First-principles data

PtAu2Cu9 (P-3m1)
functional: WC
volume per atom: 13 Å^3/atom

orthorhombic ScZr4Tl (Cmmm)
functional: HSE12s
volume per atom: 23 Å^3/atom